Simulation summary

Task: estimate the DFT-r2SCAN result for RhPd4Zn5 (P4/mmm, No. 123) (+1% uniaxial deformation along [001]).
Answer: volume per atom 14 Å3/atom

Q: What does SevenNet-0 (machine-learned potential) give for Zr6AuBi2 (P-62m, No. 189)?
A: The volume per atom is 23 Å3/atom.

Task: estimate the PET-OMat-S (machine-learned potential) result for Sm4SbSe3 (I4/mmm, No. 139).
Answer: volume per atom 27 Å3/atom

Q: What does DFT-PBEsol give for Mn8Ru3Pd (P4/mmm) (remark: doubtful)?
A: The volume per atom is 12 Å3/atom.